DFT results

Bi4NO4I [C2/m, No. 12]
functional: PBEsol
mean distance d_avg of the 4 nearest atoms from the N site: 2.517 angstrom

tantalum niobium carbide TaNb2C3 [P2/m, No. 10]
functional: r2SCAN
enthalpy of formation: -0.7 eV per atom

SnCSi2O8 [Imm2, No. 44]
functional: mBJ
electron effective mass m*: 0.40 m_e

β-manganese pyrovanadate [C2/m, No. 12]
functional: B3LYP
magnetic moment per atom: 0.9 μB per atom